DFT results

Task: estimate the HSE06 result for an oxygen divacancy (VO–VO) in monoclinic Ga₂O₃.
Answer: E_bind ((Va_O–Va_O)⁺² formed from Va_O⁰ + Va_O⁺², positive if bound) 0.50 eV and E_bind ((Va_O–Va_O)⁰ formed from Va_O⁰ + Va_O⁰, positive if bound) 0.14 eV

Q: What does r2SCAN give for the carbon–barium complex (CO–BaHf) in monoclinic HfO₂?
A: The E_bind ((Ba_Hf–C_O)⁺¹ formed from Ba_Hf⁻² + C_O⁺³, positive if bound) is 2.99 eV.

Q: What does HSE06 give for the vacancy–beryllium complex (VGa–BeGa) in GaSb-I (remark: Be_Ga–v_Ga can rearrange into a lower defect)?
A: The E_bind ((Be_Ga–Va_Ga)⁻¹ formed from Be_Ga⁻¹ + Va_Ga⁻¹ + h⁺, positive if bound) is -0.08 eV.

Q: What does HSE06 give for the nitrogen–calcium complex (NO–CaZr) in m-ZrO₂?
A: The E_bind ((Ca_Zr–N_O)⁺² formed from Ca_Zr⁻² + N_O⁺⁴, positive if bound) is 2.28 eV and the E_bind ((Ca_Zr–N_O)⁻³ formed from Ca_Zr⁻² + N_O⁻¹, positive if bound) is -0.64 eV.

Q: What does HSE06 give for the rhenium–nitrogen complex (ReW–NS) in tungstenite (WS₂) (space group P6₃/mmc) (remark: the donor level of Re_W is probably too deep)?
A: The E_bind (Fermi level at the valence band maximum, positive if bound) is 0.29 eV and the E_bind (Fermi level at the conduction band minimum, positive if bound) is -0.07 eV.

Q: What does HSE06 give for the hafnium–chlorine complex (HfAl–ClO) in corundum (Al₂O₃)?
A: The E_bind (Fermi level at the valence band maximum, positive if bound) is -0.47 eV and the E_bind (Fermi level in the middle of the gap, positive if bound) is -0.47 eV.

Task: estimate the HSE06 result for the nitrogen–carbon complex (NS–CS) in 2H-MoS₂ (space group P6₃/mmc).
Answer: E_bind (Fermi level at the conduction band minimum, positive if bound) 0.14 eV

Task: estimate the HSE06 result for the carbon–beryllium complex (CAs–BeB) in cubic BAs.
Answer: E_bind ((Be_B–C_As)⁻¹ formed from Be_B⁻¹ + C_As⁻¹ + h⁺, positive if bound) 0.33 eV and E_bind ((Be_B–C_As)⁻² formed from Be_B⁻¹ + C_As⁻¹, positive if bound) -0.13 eV

Q: What does HSE06 give for the oxygen–carbon complex (ON–CN) in Si₂N₂O (space group Cmc2₁) (remark: some electrons of O_N(-3) may be the host's own)?
A: The E_bind (Fermi level at the conduction band minimum, positive if bound) is -1.16 eV.

Task: estimate the HSE06 result for the vacancy–fluorine complex (VAl–FO) in rhombohedral LaAlO₃ (space group R-3c) (remark: the host may rearrange around F_O–v_Al(+2); the host may rearrange around v_Al(+2); a lower state of v_Al(+2) may be missing; a level of F_O–v_Al may be missing).
Answer: E_bind (Fermi level at the valence band maximum, positive if bound) 0.24 eV

Task: estimate the HSE06 result for Al on Ge's site next to In on Ge's site in diamond-cubic Ge (space group Fd-3m).
Answer: E_bind (Fermi level at the valence band maximum, positive if bound) -0.19 eV, E_bind (Fermi level in the middle of the gap, positive if bound) -0.68 eV, E_bind (Fermi level at the conduction band minimum, positive if bound) -0.71 eV and E_bind (neutral defects, positive if bound) -0.19 eV

Task: estimate the HSE06 result for F on O's site next to interstitial H in alpha-SnO (space group P4/nmm).
Answer: E_bind ((F_O–Hᵢ)⁰ formed from F_O⁺¹ + Hᵢ⁺¹ + 2 e⁻, positive if bound) 0.71 eV